Relaxed structures from a DFT study of OH adsorbed on bare ZrN(100)

They can include metastable forms and reference structures, such as a clean host or a free molecule. Learned potentials proposed many of the starting structures, and made any amorphous part.

A slab (HN52OZr52), relaxed in r2SCAN+rVV10 with the first 52 atoms held:
106
Lattice="11.6696 0 0 0 11.6696 0 0 0 24" pbc="T T F"
N 0 0 5
Zr 2.244 0.449 5
N 4.488 0.898 5
Zr 6.732 1.347 5
N 8.977 1.795 5
Zr 11.221 2.244 5
N 1.795 2.693 5
Zr 4.04 3.142 5
N 6.284 3.591 5
Zr 8.528 4.04 5
N 10.772 4.488 5
Zr 1.347 4.937 5
N 3.591 5.386 5
Zr 5.835 5.835 5
N 8.079 6.284 5
Zr 10.323 6.732 5
N 0.898 7.181 5
Zr 3.142 7.63 5
N 5.386 8.079 5
Zr 7.63 8.528 5
N 9.874 8.977 5
Zr 0.449 9.425 5
N 2.693 9.874 5
Zr 4.937 10.323 5
N 7.181 10.772 5
Zr 9.425 11.221 5
Zr 0 0 7.289
N 2.244 0.449 7.289
Zr 4.488 0.898 7.289
N 6.732 1.347 7.289
Zr 8.977 1.795 7.289
N 11.221 2.244 7.289
Zr 1.795 2.693 7.289
N 4.04 3.142 7.289
Zr 6.284 3.591 7.289
N 8.528 4.04 7.289
Zr 10.772 4.488 7.289
N 1.347 4.937 7.289
Zr 3.591 5.386 7.289
N 5.835 5.835 7.289
Zr 8.079 6.284 7.289
N 10.323 6.732 7.289
Zr 0.898 7.181 7.289
N 3.142 7.63 7.289
Zr 5.386 8.079 7.289
N 7.63 8.528 7.289
Zr 9.874 8.977 7.289
N 0.449 9.425 7.289
Zr 2.693 9.874 7.289
N 4.937 10.323 7.289
Zr 7.181 10.772 7.289
N 9.425 11.221 7.289
Zr 2.217 0.444 9.579
N 4.476 0.896 9.615
Zr 6.734 1.347 9.581
N 8.98 1.792 9.617
Zr 11.225 2.219 9.575
N 1.792 2.689 9.616
Zr 4.041 3.141 9.582
N 6.285 3.59 9.606
Zr 8.528 4.041 9.582
N 10.774 4.476 9.615
Zr 1.346 4.935 9.581
N 3.59 5.385 9.605
Zr 5.835 5.835 9.581
N 8.08 6.285 9.606
Zr 10.323 6.735 9.581
N 0.896 7.193 9.615
Zr 3.141 7.629 9.582
N 5.385 8.08 9.606
Zr 7.629 8.529 9.582
N 9.877 8.98 9.617
Zr 0.444 9.451 9.575
N 2.689 9.877 9.616
Zr 4.935 10.324 9.581
N 7.193 10.774 9.615
Zr 9.451 11.226 9.576
N 0 0 9.664
Zr 4.5 0.899 11.772
Zr 8.969 1.799 11.777
Zr 1.798 2.702 11.774
Zr 6.281 3.59 11.774
Zr 10.77 4.5 11.771
Zr 3.59 5.388 11.773
Zr 8.08 6.282 11.773
Zr 0.899 7.169 11.772
Zr 5.388 8.081 11.773
Zr 9.871 8.969 11.776
Zr 2.701 9.869 11.774
Zr 7.17 10.771 11.772
N 2.245 0.451 11.876
N 6.736 1.347 11.922
N 11.218 2.25 11.861
N 4.04 3.141 11.917
N 8.529 4.04 11.917
N 1.346 4.934 11.922
N 5.835 5.835 11.916
N 10.323 6.736 11.922
N 3.141 7.63 11.917
N 7.63 8.529 11.917
N 0.451 9.42 11.862
N 4.934 10.323 11.923
N 9.424 11.219 11.87
Zr 11.667 0 12.098
O 11.651 0 14.091
H 0.563 0.089 14.843

A slab (HN52OZr52), relaxed in r2SCAN+rVV10 with the first 52 atoms held:
106
Lattice="11.6696 0 0 0 11.6696 0 0 0 24" pbc="T T F"
N 0 0 5
Zr 2.244 0.449 5
N 4.488 0.898 5
Zr 6.732 1.347 5
N 8.977 1.795 5
Zr 11.221 2.244 5
N 1.795 2.693 5
Zr 4.04 3.142 5
N 6.284 3.591 5
Zr 8.528 4.04 5
N 10.772 4.488 5
Zr 1.347 4.937 5
N 3.591 5.386 5
Zr 5.835 5.835 5
N 8.079 6.284 5
Zr 10.323 6.732 5
N 0.898 7.181 5
Zr 3.142 7.63 5
N 5.386 8.079 5
Zr 7.63 8.528 5
N 9.874 8.977 5
Zr 0.449 9.425 5
N 2.693 9.874 5
Zr 4.937 10.323 5
N 7.181 10.772 5
Zr 9.425 11.221 5
Zr 0 0 7.289
N 2.244 0.449 7.289
Zr 4.488 0.898 7.289
N 6.732 1.347 7.289
Zr 8.977 1.795 7.289
N 11.221 2.244 7.289
Zr 1.795 2.693 7.289
N 4.04 3.142 7.289
Zr 6.284 3.591 7.289
N 8.528 4.04 7.289
Zr 10.772 4.488 7.289
N 1.347 4.937 7.289
Zr 3.591 5.386 7.289
N 5.835 5.835 7.289
Zr 8.079 6.284 7.289
N 10.323 6.732 7.289
Zr 0.898 7.181 7.289
N 3.142 7.63 7.289
Zr 5.386 8.079 7.289
N 7.63 8.528 7.289
Zr 9.874 8.977 7.289
N 0.449 9.425 7.289
Zr 2.693 9.874 7.289
N 4.937 10.323 7.289
Zr 7.181 10.772 7.289
N 9.425 11.221 7.289
Zr 2.245 0.447 9.581
N 4.487 0.896 9.606
Zr 6.732 1.347 9.581
N 8.977 1.797 9.606
Zr 11.221 2.247 9.581
N 1.794 2.705 9.615
Zr 4.039 3.141 9.582
N 6.283 3.592 9.606
Zr 8.527 4.041 9.582
N 10.776 4.492 9.616
Zr 1.342 4.963 9.575
N 3.587 5.389 9.617
Zr 5.833 5.835 9.582
N 8.091 6.286 9.615
Zr 10.35 6.737 9.58
Zr 3.116 7.625 9.576
N 5.374 8.077 9.615
Zr 7.632 8.527 9.582
N 9.879 8.974 9.615
Zr 0.454 9.4 9.575
N 2.69 9.871 9.617
Zr 4.938 10.322 9.582
N 7.182 10.771 9.606
Zr 9.426 11.222 9.582
N 0.002 11.658 9.615
N 0.898 7.181 9.662
Zr 11.668 0.012 11.771
Zr 4.487 0.9 11.774
Zr 8.978 1.793 11.773
Zr 1.797 2.681 11.772
Zr 6.286 3.592 11.774
Zr 10.769 4.479 11.774
Zr 3.599 5.382 11.777
Zr 8.067 6.283 11.772
Zr 5.397 8.081 11.772
Zr 9.867 8.982 11.774
Zr 2.696 9.882 11.777
Zr 7.179 10.77 11.773
N 2.244 0.445 11.922
N 6.732 1.347 11.916
N 11.221 2.248 11.922
N 4.039 3.142 11.917
N 8.528 4.04 11.917
N 1.35 4.931 11.861
N 5.832 5.835 11.922
N 10.322 6.731 11.877
N 3.144 7.632 11.87
N 7.633 8.528 11.923
N 0.447 9.432 11.861
N 4.937 10.322 11.916
N 9.426 11.221 11.917
Zr 0.9 7.181 12.098
O 0.919 7.184 14.09
H 0.348 7.085 14.849

A slab (HN52OZr52), relaxed in rev-vdW-DF2 with the first 52 atoms held:
106
Lattice="11.6754 0 0 0 11.6754 0 0 0 24.012" pbc="T T F"
N 0 0 5.003
Zr 2.245 0.449 5.003
N 4.49 0.898 5.003
Zr 6.735 1.348 5.003
N 8.982 1.796 5.003
Zr 11.227 2.245 5.003
N 1.796 2.694 5.003
Zr 4.042 3.144 5.003
N 6.287 3.593 5.003
Zr 8.532 4.042 5.003
N 10.777 4.49 5.003
Zr 1.348 4.939 5.003
N 3.593 5.389 5.003
Zr 5.838 5.838 5.003
N 8.083 6.287 5.003
Zr 10.328 6.735 5.003
N 0.898 7.185 5.003
Zr 3.144 7.634 5.003
N 5.389 8.083 5.003
Zr 7.634 8.532 5.003
N 9.879 8.982 5.003
Zr 0.449 9.43 5.003
N 2.694 9.879 5.003
Zr 4.939 10.328 5.003
N 7.185 10.777 5.003
Zr 9.43 11.227 5.003
Zr 0 0 7.293
N 2.245 0.449 7.293
Zr 4.49 0.898 7.293
N 6.735 1.348 7.293
Zr 8.982 1.796 7.293
N 11.227 2.245 7.293
Zr 1.796 2.694 7.293
N 4.042 3.144 7.293
Zr 6.287 3.593 7.293
N 8.532 4.042 7.293
Zr 10.777 4.49 7.293
N 1.348 4.939 7.293
Zr 3.593 5.389 7.293
N 5.838 5.838 7.293
Zr 8.083 6.287 7.293
N 10.328 6.735 7.293
Zr 0.898 7.185 7.293
N 3.144 7.634 7.293
Zr 5.389 8.083 7.293
N 7.634 8.532 7.293
Zr 9.879 8.982 7.293
N 0.449 9.43 7.293
Zr 2.694 9.879 7.293
N 4.939 10.328 7.293
Zr 7.185 10.777 7.293
N 9.43 11.227 7.293
Zr 2.246 0.446 9.582
N 4.49 0.897 9.612
Zr 6.736 1.347 9.582
N 8.982 1.797 9.612
Zr 11.227 2.248 9.582
N 1.795 2.705 9.62
Zr 4.041 3.143 9.584
N 6.286 3.594 9.612
Zr 8.531 4.043 9.584
N 10.781 4.494 9.619
Zr 1.343 4.965 9.579
N 3.59 5.391 9.62
Zr 5.835 5.838 9.583
N 8.094 6.289 9.621
Zr 10.355 6.741 9.583
Zr 3.118 7.63 9.58
N 5.379 8.081 9.62
Zr 7.637 8.532 9.582
N 9.883 8.979 9.619
Zr 0.454 9.405 9.579
N 2.692 9.876 9.62
Zr 4.94 10.327 9.584
N 7.186 10.776 9.612
Zr 9.431 11.227 9.584
N 0.002 11.665 9.62
N 0.898 7.185 9.667
Zr 11.674 0.01 11.778
Zr 4.49 0.9 11.78
Zr 8.982 1.795 11.78
Zr 1.798 2.685 11.778
Zr 6.289 3.594 11.78
Zr 10.775 4.484 11.779
Zr 3.599 5.386 11.781
Zr 8.073 6.285 11.779
Zr 5.398 8.085 11.778
Zr 9.874 8.985 11.779
Zr 2.697 9.885 11.781
Zr 7.183 10.776 11.78
N 2.245 0.446 11.92
N 6.736 1.347 11.916
N 11.227 2.248 11.921
N 4.041 3.143 11.917
N 8.532 4.042 11.917
N 1.35 4.932 11.867
N 5.835 5.838 11.921
N 10.324 6.734 11.879
N 3.148 7.636 11.874
N 7.636 8.532 11.921
N 0.447 9.438 11.867
N 4.94 10.328 11.917
N 9.431 11.227 11.917
Zr 0.9 7.185 12.1
O 0.911 7.187 14.093
H 0.396 7.065 14.9

A slab (HN52OZr52), relaxed in vdW-DF2 with the first 52 atoms held:
106
Lattice="11.9497 0 0 0 11.9497 0 0 0 24.576" pbc="T T F"
N 0 0 5.12
Zr 2.298 0.46 5.12
N 4.596 0.92 5.12
Zr 6.894 1.379 5.12
N 9.192 1.838 5.12
Zr 11.49 2.298 5.12
N 1.838 2.758 5.12
Zr 4.137 3.217 5.12
N 6.435 3.677 5.12
Zr 8.733 4.137 5.12
N 11.03 4.596 5.12
Zr 1.379 5.056 5.12
N 3.677 5.515 5.12
Zr 5.975 5.975 5.12
N 8.273 6.435 5.12
Zr 10.571 6.894 5.12
N 0.92 7.353 5.12
Zr 3.217 7.813 5.12
N 5.515 8.273 5.12
Zr 7.813 8.733 5.12
N 10.111 9.192 5.12
Zr 0.46 9.651 5.12
N 2.758 10.111 5.12
Zr 5.056 10.571 5.12
N 7.353 11.03 5.12
Zr 9.651 11.49 5.12
Zr 0 0 7.464
N 2.298 0.46 7.464
Zr 4.596 0.92 7.464
N 6.894 1.379 7.464
Zr 9.192 1.838 7.464
N 11.49 2.298 7.464
Zr 1.838 2.758 7.464
N 4.137 3.217 7.464
Zr 6.435 3.677 7.464
N 8.733 4.137 7.464
Zr 11.03 4.596 7.464
N 1.379 5.056 7.464
Zr 3.677 5.515 7.464
N 5.975 5.975 7.464
Zr 8.273 6.435 7.464
N 10.571 6.894 7.464
Zr 0.92 7.353 7.464
N 3.217 7.813 7.464
Zr 5.515 8.273 7.464
N 7.813 8.733 7.464
Zr 10.111 9.192 7.464
N 0.46 9.651 7.464
Zr 2.758 10.111 7.464
N 5.056 10.571 7.464
Zr 7.353 11.03 7.464
N 9.651 11.49 7.464
Zr 2.298 0.456 9.812
Zr 6.894 1.379 9.813
Zr 11.491 2.301 9.812
Zr 4.136 3.216 9.814
Zr 8.731 4.138 9.814
Zr 1.373 5.088 9.811
Zr 5.972 5.976 9.812
Zr 10.604 6.9 9.815
Zr 3.184 7.807 9.812
Zr 7.817 8.731 9.812
Zr 0.465 9.619 9.811
Zr 5.057 10.57 9.814
Zr 9.652 11.492 9.814
N 4.595 0.918 9.855
N 9.193 1.84 9.854
N 1.837 2.77 9.867
N 6.433 3.678 9.855
N 11.033 4.599 9.863
N 3.674 5.518 9.864
N 8.286 6.437 9.868
N 0.919 7.354 9.898
N 5.503 8.271 9.867
N 10.115 9.19 9.863
N 2.755 10.108 9.863
N 7.355 11.029 9.854
N 0.002 11.937 9.867
Zr 11.948 0.014 12.071
Zr 4.594 0.922 12.073
Zr 9.194 1.835 12.073
Zr 1.841 2.744 12.071
Zr 6.438 3.679 12.073
Zr 11.027 4.585 12.07
N 1.381 5.058 12.134
Zr 3.686 5.511 12.071
Zr 8.259 6.433 12.073
N 10.578 6.893 12.147
N 3.212 7.814 12.14
Zr 5.529 8.275 12.071
Zr 10.102 9.198 12.07
N 0.459 9.649 12.134
Zr 2.761 10.12 12.07
Zr 7.35 11.028 12.073
N 2.298 0.457 12.19
N 6.894 1.379 12.182
N 11.49 2.3 12.191
N 4.136 3.218 12.185
N 8.733 4.136 12.185
N 5.972 5.975 12.191
N 7.816 8.733 12.191
N 5.055 10.57 12.185
N 9.652 11.49 12.185
Zr 0.92 7.353 12.434
O 0.943 7.356 14.448
H 0.427 7.273 15.256

A slab (HN52OZr52), relaxed in RPBE with the first 52 atoms held:
106
Lattice="11.7758 0 0 0 11.7758 0 0 0 24.2184" pbc="T T F"
N 0 0 5.045
Zr 2.264 0.453 5.045
N 4.529 0.906 5.045
Zr 6.793 1.359 5.045
N 9.059 1.811 5.045
Zr 11.323 2.264 5.045
N 1.811 2.717 5.045
Zr 4.077 3.171 5.045
N 6.341 3.624 5.045
Zr 8.606 4.077 5.045
N 10.87 4.529 5.045
Zr 1.359 4.982 5.045
N 3.624 5.435 5.045
Zr 5.888 5.888 5.045
N 8.152 6.341 5.045
Zr 10.417 6.793 5.045
N 0.906 7.246 5.045
Zr 3.171 7.699 5.045
N 5.435 8.152 5.045
Zr 7.699 8.606 5.045
N 9.964 9.059 5.045
Zr 0.453 9.511 5.045
N 2.717 9.964 5.045
Zr 4.982 10.417 5.045
N 7.246 10.87 5.045
Zr 9.511 11.323 5.045
Zr 0 0 7.355
N 2.264 0.453 7.355
Zr 4.529 0.906 7.355
N 6.793 1.359 7.355
Zr 9.059 1.811 7.355
N 11.323 2.264 7.355
Zr 1.811 2.717 7.355
N 4.077 3.171 7.355
Zr 6.341 3.624 7.355
N 8.606 4.077 7.355
Zr 10.87 4.529 7.355
N 1.359 4.982 7.355
Zr 3.624 5.435 7.355
N 5.888 5.888 7.355
Zr 8.152 6.341 7.355
N 10.417 6.793 7.355
Zr 0.906 7.246 7.355
N 3.171 7.699 7.355
Zr 5.435 8.152 7.355
N 7.699 8.606 7.355
Zr 9.964 9.059 7.355
N 0.453 9.511 7.355
Zr 2.717 9.964 7.355
N 4.982 10.417 7.355
Zr 7.246 10.87 7.355
N 9.511 11.323 7.355
Zr 2.265 0.449 9.668
N 4.528 0.905 9.689
Zr 6.794 1.359 9.668
N 9.059 1.813 9.689
Zr 11.323 2.269 9.668
N 1.81 2.728 9.697
Zr 4.075 3.17 9.669
N 6.34 3.625 9.689
Zr 8.605 4.078 9.669
N 10.874 4.533 9.697
Zr 1.354 5.011 9.666
N 3.62 5.438 9.698
Zr 5.885 5.889 9.669
N 8.164 6.343 9.697
Zr 10.448 6.799 9.672
N 0.906 7.247 9.743
Zr 3.141 7.694 9.668
N 5.424 8.151 9.697
Zr 7.703 8.605 9.668
N 9.969 9.056 9.697
Zr 0.458 9.483 9.666
N 2.714 9.96 9.698
Zr 4.982 10.415 9.669
N 7.247 10.869 9.689
Zr 9.512 11.323 9.669
N 0.002 11.765 9.697
Zr 11.774 0.012 11.866
Zr 4.528 0.908 11.869
Zr 9.059 1.809 11.868
Zr 1.814 2.706 11.866
Zr 6.344 3.625 11.869
Zr 10.867 4.519 11.869
Zr 3.631 5.431 11.872
Zr 8.141 6.34 11.867
Zr 5.445 8.154 11.867
Zr 9.957 9.065 11.869
Zr 2.721 9.972 11.872
Zr 7.244 10.868 11.868
N 2.265 0.45 12.036
N 6.794 1.359 12.031
N 11.323 2.268 12.036
N 4.076 3.169 12.031
N 8.604 4.076 12.032
N 1.362 4.973 11.978
N 5.886 5.888 12.036
N 10.415 6.792 12.001
N 3.175 7.702 11.99
N 7.702 8.606 12.036
N 0.45 9.521 11.978
N 4.983 10.417 12.031
N 9.512 11.324 12.032
Zr 0.906 7.247 12.213
O 0.942 7.255 14.24
H 0.263 7.112 14.909
